Computed values

| crystal | space group | case | functional | result |
|---|---|---|---|---|
| hexagonal Pr$_{4}$NS$_{3}$Cl$_{3}$ | P6$_{3}$mc | temperature: 300 K | r²SCAN | frequency ω at which the normalized cumulative κ$_{L}$ of 100 nm grains reaches 50% 84 cm-1; frequency ω at which the normalized cumulative κ$_{L}$ of 100 nm grains reaches 90% 254 cm-1 |
| Rb2S2 | P-62m | at 300 K | r2SCAN+rVV10 | a-axis phonon thermal conductivity κ$_{ph}$ 1.2 W/mK; κ$_{L}$ along b 1.2 W/mK; phonon thermal conductivity parallel to c 0.98 W/mK |